## Ru2NbSr3O9 (No. 65), biaxially strained by -1% in the (001) plane
MACE-MPA-0 (machine-learned potential) results
average volume per atom: 12.9 Å³ per atom

## ScCsCl4 (No. 137), biaxially strained by -1% in the (001) plane
PET-MAD-S 1.6 (machine-learned potential) results
average volume per atom: 37.8 Å³ per atom